Simulation summary

We ran PBEsol + transition-state theory with r2SCAN vibrations on the Al adatom on Al/Ru-terminated Os2Al3-type Ru2Al3(112) (ideal cut, lowest-energy termination) (remark: the same calculation in r2SCAN missed its lab check on pure metals' adatoms; this ideal face wouldn't be stable in equilibrium; uses lower magnetic states in which it wasn't relaxed) and found that its log10 of the surface-defect hopping diffusivity in cm²/s at 300 °C, parallel to [-110] is -9.0. We ran PBEsol + transition-state theory with r2SCAN vibrations on Zr_Al–V_Al defect complex in Al3Zr (zirconium trialuminide) in I4/mmm, No. 139 (D0_23 structure) (remark: the same calculation in r2SCAN missed its lab check on diffusion in compounds) and found that its lg D of the defect itself, ⊥ c, 300 °C, D in cm² s⁻¹ is -13.4. When Ni–Al vacancy pair in Ni2Al3 in P-3m1, No. 164 is calculated with RPBE + transition-state theory with r2SCAN vibrations (remark: the same calculation in r2SCAN missed its lab check on diffusion in compounds; a lower path may exist), the lg D of the defect itself, ⊥ c, 300 °C, D in cm² s⁻¹ is -13.1. We ran PBEsol + transition-state theory with r2SCAN vibrations on the Ca adatom on Al2Ca(100) (C15 structure, Ca termination) (most stable termination, unreconstructed) (remark: the same calculation in r2SCAN missed its lab check on pure metals' adatoms; this ideal face wouldn't be stable in equilibrium) and found that its defect diffusion coefficient at 300 °C along the faster of two perpendicular surface axes (log10 of the value in cm²/s) is -5.9, its log₁₀[δ_s D_s/(cm³ s⁻¹)] for surface mass transport at T = 100 °C along the faster of two perpendicular surface axes, stoichiometric bulk composition is -23.0, its log₁₀[δ_s D_s/(cm³ s⁻¹)] for surface mass transport at T = 300 °C along the faster of two perpendicular surface axes, stoichiometric bulk composition is -18.0 and its log₁₀[δ_s D_s/(cm³ s⁻¹)] for surface mass transport at T = 400 °C along the faster of two perpendicular surface axes, stoichiometric bulk composition is -16.7.